DFT results

DFT-PBEsol gives orthorhombic TaNbO5(100) [Pmn21, No. 31] (t_film = 9.5 Å) a calculated VBM–CBM gap of 1.9 eV.